Computed values

Formula & System & Method & Remark & Formal-charge ionic polarization [μC cm⁻²] \\
\hline
perovskite-phase BaZrO$_{3}$ with Ca occupying 1 of the Ba sites in 8 formula units & stress-free, space group Pm, pseudocubic axes a ≤ b ≤ c & r2SCAN+rVV10 & not checked against measurements; the cell is polar, so this may be a frozen ferroelectric's response; includes local shifts around the defects & 8.4 \\
Ruddlesden-Popper Sr4Ti3O10 with 4 Ca for Sr in 2 formula units & lowest arrangement found, stress-free, space group Aea2, the ideal Ruddlesden-Popper cell's axes a ≤ b & DFT-LDA & not checked against measurements; the Ruddlesden-Popper cell can't hold tilts that may lower it; the cell is polar, so this may be a frozen ferroelectric's response; includes local shifts around the defects & 12.3 \\
perovskite SrTiO3 & (111) film clamped to the lattice of SrRuO3, space group R3c, pseudocubic axes a ≤ b ≤ c & DFT (PBEsol) & not checked against measurements; functionals disagree on whether it's polar; the cell is polar, so this may be a frozen ferroelectric's response; omits the quantum motion that keeps real SrTiO3 non-polar & 14.0 \\
nonstoichiometric perovskite CaTiO$_{3}$ missing 1 Ca and 1 O per 8-formula-unit supercell & lowest arrangement found, stress-free, space group Pm, pseudocubic axes a ≤ b ≤ c & DFT-LDA & not checked against measurements; functionals give different space groups; the cell is polar, so this may be a frozen ferroelectric's response; includes local shifts around the defects & 16.3 \\
perovskite BaTiO3 with 1 Ti vacancy and 2 O vacancies in 8 formula units & lowest arrangement found, stress-free, space group Cm, pseudocubic axes a ≤ b ≤ c & DFT-LDA & not checked against measurements; the cell is polar, so this may be a frozen ferroelectric's response; includes local shifts around the defects & 10.4 \\
rutile TiO$_{2}$ & (100) film strained 25% of the way to the lattice of RuO2, space group Pnnm, the ideal rutile cell's axes & DFT-LDA & not checked against measurements; functionals disagree on whether it's polar; undoped rutile TiO2 comes out much too soft & 0.0 \\
perovskite-phase BaTiO$_{3}$ with Hf occupying 2 of the Ti sites in 8 formula units & one quasi-random cell, stress-free, space group Cm, pseudocubic axes a ≤ b ≤ c & r2SCAN+rVV10 & not checked against measurements; the cell is polar, so this may be a frozen ferroelectric's response; includes local shifts around the defects & 20.2 \\
rutile TiO2 with 2 Al for Ti and 1 O vacancy in 16 formula units & lowest arrangement found, (101) film at -1% biaxial strain, space group P1, the ideal rutile cell's axes & DFT-LDA & not checked against measurements; the rutile cell can't hold a distortion that may lower it; for one orientation of the dopants; the cell is polar, so this may be a frozen ferroelectric's response; undoped rutile TiO2 comes out much too soft; includes local shifts around the defects & 7.8 \\
perovskite-phase SrTiO$_{3}$ with Hf occupying 4 of the Ti sites in 8 formula units & one quasi-random cell, stress-free, space group Cc, pseudocubic axes a ≤ b ≤ c & DFT-LDA & not checked against measurements; the cell is polar, so this may be a frozen ferroelectric's response; its symmetry isn't settled; omits the quantum motion that keeps real SrTiO3 non-polar; includes local shifts around the defects & 9.8 \\
perovskite-phase SrTiO$_{3}$ with Ca occupying 4 of the Sr sites in 8 formula units & one quasi-random cell, (110) film clamped to the lattice of SrRuO3, space group Pm, pseudocubic axes a ≤ b & DFT-LDA & not checked against measurements; the perovskite cell's tilts and polarity may come from its cation order; functionals give different space groups; for one orientation of the dopants; the cell is polar, so this may be a frozen ferroelectric's response; omits the quantum motion that keeps real SrTiO3 non-polar; includes local shifts around the defects & 26.4 \\
(La, Ga) co-substituted perovskite SrTiO$_{3}$ (2 La on Sr sites and 2 Ga on Ti sites per 8 formula units) & one quasi-random cell, stress-free, space group Amm2, pseudocubic axes a ≤ b ≤ c & r2SCAN+rVV10 & not checked against measurements; functionals disagree on whether it's polar; the cell is polar, so this may be a frozen ferroelectric's response; its symmetry isn't settled; omits the quantum motion that keeps real SrTiO3 non-polar; includes local shifts around the defects & 2.9 \\
(Ga, P) co-doped anatase TiO$_{2}$ (1 Ga_Ti + 1 P_Ti in 8 f.u.) & lowest arrangement found, stress-free, space group P1, the ideal anatase cell's axes a ≤ b & DFT (PBEsol) & not checked against measurements; the cell is polar, so this may be a frozen ferroelectric's response; includes local shifts around the defects & 12.9 \\
perovskite SrTiO3 with 4 Ca for Sr in 8 formula units & one quasi-random cell, (001) film at -2% biaxial strain, space group P42mc, pseudocubic axes a ≤ b & r2SCAN+rVV10 & not checked against measurements; the perovskite cell's tilts and polarity may come from its cation order; for one orientation of the dopants; the cell is polar, so this may be a frozen ferroelectric's response; omits the quantum motion that keeps real SrTiO3 non-polar; includes local shifts around the defects & 38.2 \\
rutile TiO2 with 1 Te for Ti in 8 formula units & stress-free, space group C2/m, the ideal rutile cell's axes a ≤ b & DFT-LDA & not checked against measurements; functionals disagree on whether it's polar; undoped rutile TiO2 comes out much too soft; includes local shifts around the defects & 0.0 \\
anatase-type TiO$_{2}$ doped with 1 Ti-site Ga and 1 O-site Cl per 16 formula units & lowest arrangement found, stress-free, space group P1, the ideal anatase cell's axes a ≤ b & DFT (PBEsol) & not checked against measurements; the cell is polar, so this may be a frozen ferroelectric's response; includes local shifts around the defects & 4.1 \\
perovskite-phase SrTiO$_{3}$ with Ba occupying 3 of the Sr sites in 4 formula units & lowest arrangement found, (110) film at 0% biaxial strain, space group Pm, pseudocubic axes a ≤ b & DFT-LDA & not checked against measurements; for one orientation of the dopants; the cell is polar, so this may be a frozen ferroelectric's response; omits the quantum motion that keeps real SrTiO3 non-polar; includes local shifts around the defects & 15.6 \\